First-principles data

RhNiLa2Ge6 [Amm2]; GGA-PBEsol; formation energy: -0.76 eV/atom
HfTiGe4 [Amm2]; AM05; formation energy: -0.52 eV/atom